crystal & space group & system & method & result \\
\hline
cadmium mercury zinc selenide CdHg2Zn3Se6 & No. 8 & (010) slab, 19.0 Å slab & PBEsol+D3 & ionization potential 5.5 eV \\
C40 Si2Ta & No. 180 & - & PBE & density of electronic states g(E) within roughly 0.4 eV on either side of the Fermi level 0.294 states/eV per atom \\
AgCuAl3 & P3m1 & - & r2SCAN & density of electronic states g(E) within roughly 0.4 eV on either side of the Fermi level 0.258 states/eV per atom \\
ordered K0.75Rb0.25NaTe & No. 215 & - & PBE+D3(BJ) & conduction-band effective mass 0.26 m_e \\